According to optB88-vdW on rev-vdW-DF2 geometries, an ordered monolayer of the carboxylic acid C12H24O2 (R-COOH → RCOO* + ½ H2, R = undecyl) on bare Al(111) (3.63 molecules per nm², 1 per cell) (remark: not checked against measurements; noisy by about 0.05 eV) has a work function of the bare surface of 4.23 eV.

At the optB88-vdW on rev-vdW-DF2 geometries level, an ordered monolayer of the carboxylic acid C7HF5O2 (R-COOH → RCOO* + ½ H2, R = pentafluorophenyl) on bare W(110) (4.04 molecules per nm², 2 per cell) (remark: not checked against measurements; noisy by about 0.05 eV) shows a work function of the bare surface of 5.06 eV.